Computed values

A vacant O site (Va_O) in lanthanum copper oxysulfide in P4/nmm (in the growth limit that most favours this defect) was studied in r2SCAN with HSE06 band edges (remark: further charges may be stable), where its midgap formation energy equals 2.70 eV.
A random alloy of ZnGa0.5Rh1.5O4 in Fd-3m was studied in DFT (r2SCAN), where its ΔE_mix equals -7.6 meV atom⁻¹, its interaction parameter of mixing Ω_mix equals -0.142 eV per shared site, its density equals 6.96 g/cc and its excess volume relative to Vegard's law equals 0.0 %.
Within DFT (r2SCAN), the Ga1 N5 Sr6 (10-11) surface in P63/mcm (terminated by GaN over Sr, from the bulk band edges) is found to have an ionization energy of 2.7 eV.
the beta-lithium aluminide (111) surface in Fd-3m (terminated by Li over Al) was studied in DFT (r2SCAN), where its outward displacement of the outermost Li atoms relative to the slab centre equals 0.17 Å.
Within DFT (r2SCAN), the (111) surface of Ru2CrSn in Fm-3m (ending in half a plane of Ru over Cr and, on the other side, ending in half a plane of Ru over Sn) is found to have an average surface energy of the two slab faces of 2.57 J m-2 and an average isotropic surface stress (positive = tensile) of 1.2 N/m.
The (0001) surface of P in P-3m1 (ending in P over P) was studied in r2SCAN+rVV10, where its energy per unit area to cleave the crystal equals 17.5 meV Å⁻² and its half the trace of the surface stress tensor (tensile positive) equals 0.1 N/m.
P on Si's site next to P on Si's site in Si2N2O in Cmc21 was studied in hybrid DFT (HSE06), where its metastable (-/2-) defect level above the top of the valence band equals 5.19 eV and its metastable (-/2-) defect level below the bottom of the conduction band equals 1.42 eV.
the L10 NbIr (001) surface (terminated by Ir over Nb) was studied in DFT (r2SCAN), where its workfunction equals 4.6 eV.